Sr4Cu2Al3 (space group C2/m) was studied in DFT-r2SCAN, where its zz component of the Cu electric-field-gradient tensor in its principal axis system equals 3.44 ×10²¹ V/m², its EFG asymmetry (Cu) equals 0.98, its absolute value of eQV_zz/h at the copper nucleus equals 18.3 MHz and its highest zero-field quadrupole resonance frequency of the Cu nuclei equals 10.5 MHz. Within r2SCAN+rVV10, C4H6LiN3O6 (space group P-1) is found to have an electron occupation of the 1s subshell per hydrogen atom of 0.4 and a VBM-referenced center of mass of the occupied H 1s partial DOS of -6.65 eV.